First-principles data

tetragonal spinel CuCr$_{2}$O$_{4}$ by r2SCAN+U => energy lowering from the most stable planar or collinear to a non-coplanar spin structure 0.0 meV per magnetic atom, ∠(S$_{i}$, S$_{j}$) for the closest spins that are neither parallel nor antiparallel 112 deg, magnetization allowing for noncollinear spins 0.39 T, stabilisation of the most favourable collinear or non-collinear magnetic structure with respect to FM 95 meV per magnetic atom